Calculations on Y2Sn3S6 in C2/m with HSE06+D3 yield an enthalpy of formation of -1.30 eV atom⁻¹.
With r2SCAN meta-GGA, we obtain for a (201) slab of TaCoB in Pnma a work function Φ of 4.46 eV.
With r2SCAN+rVV10, we obtain for PuB2O6 in C2/c (remark: the magnetic order is undecided) a magnetic moment per atom of 0.22 μB/atom.
Calculations on NaBaZrSbO6 in P4/nmm with HSEsol yield a cell volume per atom of 13.1 A^3/atom.